Simulation summary

silicon substituted for carbon near the interface of SiO2 with the (1-100) face of 4H-SiC, site coordinated to 4 Si in the 4H-SiC layer, at a distance of 2.1 Å from interface 2 by TASK (remark: one site in one model; includes a wider rearrangement of the stack; its depth differs with its charge; the same calculation in HSE06 missed its lab check) => effective correlation energy U (negative for negative-U behavior), charge state +2 0.74 eV, effective correlation energy U (negative for negative-U behavior), charge state +1 -0.19 eV